formula  space group  case  method  remark  result
Ru(ads) on the Os₂Al₃-type Ru₂Al₃(112) surface (Al/Ru termination)  -  ideal cut, lowest-energy termination  RPBE + transition-state theory with r2SCAN vibrations  the same calculation in r2SCAN missed its lab check on pure metals' adatoms; uses lower magnetic states in which it wasn't relaxed; this ideal face wouldn't be stable in equilibrium  log₁₀(D∥ / cm² s⁻¹) of the defect at 300 °C, parallel to [1̄10] -13.1; log10 surface mass diffusivity δD [cm³/s], stoichiometric crystal, [1̄10] direction, 100 °C -40.0; log10 surface mass diffusivity δD [cm³/s], stoichiometric crystal, [1̄10] direction, 300 °C -29.7; log10 surface mass diffusivity δD [cm³/s], stoichiometric crystal, [1̄10] direction, 400 °C -26.8
isolated Rh adatom on Cu(111) at an A step (square microfacet)  -  -  transition-state theory on RPBE with r2SCAN+rVV10's prefactor  the same calculation in r2SCAN+rVV10 missed its lab check on barriers; the adatom is metastable, as it's lower once it enters or rearranges the surface  intralayer hop rate per path on the terrace, 25 °C 6.1e+10 s⁻¹
bare Co(0001) slab  -  MoO2Cl2 adsorbed on a full inhibitor layer of ethanol (bound by EtOH → C2H5O* + ½ H2; 5.4 per nm²), less one molecule per cell,, 1.47 nm² cell  r2SCAN+rVV10  not checked against measurements; the reference layer relaxed to a lower form  energy of molecular adsorption, with negative values meaning bound -2.49 eV
aqueous-phase rupture of the Si–O linkage by the HF/H₃O⁺ pair in zirconium silicate modeled as the cluster Si(OH)₃-OZr(OH)₃  -  3 further explicit waters, etchant at 1 mol/L, its parts already together, associative path  ωB97M-V/SMD//B3LYP-D4  this method missed its lab check; includes the metal's uptake of water; the metal may hold too few waters; forms with a further bridge, which can be much lower, were left out  Gibbs energy ΔG of the post-reactive complex relative to the reactants at infinite separation (25 °C) -74.1 kJ/mol
(112̄4)[11̄00] STGB in hcp Hf  -  -  PBEsol + Landauer transport  the same calculation in r2SCAN missed its lab check; may include another fault beside the boundary; a lower structure may exist; may depend on the cell's size; the boundary is a wide layer  area-specific resistance 3.25 fΩ m²; mean electron reflectivity 65.1 %; area-normalized Landauer conductance 0.2004 ×10¹⁵ S/m²
aqueous conversion of [Sn(C3H4N2)(H2O)3]²⁺ (distorted seesaw, singlet, ligand bound by 1 ring N, protonated at ring N) to [Sn(C3H4N2)(H2O)4]²⁺ (square pyramidal, singlet, ligand bound by 1 ring N, protonated at ring N)  -  balanced by liquid water; ligand, in any protonation state: imidazole  PBE0-D3(BJ)/SMD//B3LYP-D4 with no outer waters  not checked against measurements  Gibbs energy change under standard-state conditions at 25 °C 10.8 kJ/mol
bixbyite In₂O₃  -  nitrogen–tungsten defect pair (N_O–W_In), charge +2, on the In site with 6 O at 2.13 to 2.23 Å  DFT-r2SCAN  -  Bader charge of one O atom 3.2 Å from the defect center -1.28 e; mean Bader charge per atom for 2 O atoms lying 3.5 Å from the defect center -1.27 e; Bader charge of one O atom 3.6 Å from the defect center -1.28 e; mean Bader charge per atom for 2 O atoms lying 3.7 Å from the defect center -1.28 e; Bader charge of one In atom 3.7 Å from the defect center 1.94 e; Bader charge of one O atom 3.8 Å from the defect center -1.28 e
monoclinic HfO₂  P2₁/c, No. 14  baddeleyite structure, axes a < b < c, β = 100°, in hydrostatic tension  HSE06 on r2SCAN geometries  not checked against measurements; the functionals may not fail in the same way  ideal hydrostatic tensile strength (estimated at the r2SCAN peak strain) 13.8 GPa